Computed values

Sn3Pb7 (space group C2/m)
functional: BEEF-vdW
average volume per atom: 31.9 Å^3/atom

Ga2Ir2Sc (space group I4/mmm)
functional: HSE06
remark: without LO-TO splitting
maximum zone-center phonon frequency (no LO-TO splitting): 301 cm^-1

LaSiAl3 (space group I4mm)
functional: LDA
ΔE_f: -0.39 eV/atom

SnGe2 (space group I41/amd)
functional: HSE06
near-Fermi-level density of states (DOS, window half-width ≈ 0.2 eV): 0.015 states/eV per atom

RhCo3 (space group Pm-3m), using the Ir3Rh cell parameters
functional: HSE06
remark: doubtful: the run may have ended in a false, metastable or unconverged electronic or spin state
total magnetic moment per atom: 1.81 Bohr magnetons per atom

ZnNb2 (space group P4/nmm)
functional: PBEsol
remark: without LO-TO splitting
maximum zone-center phonon frequency (no LO-TO splitting): 213 cm^-1

Al5P3As2 (space group Cm)
functional: r²SCAN
harmonic mean of the directional hole effective masses: 0.362 m₀

TaFeBa2O6 (space group Fm-3m)
functional: PBEsol+U+SOC
remark: not the ground state
total magnetic moment per atom: 0.50 Bohr magnetons per atom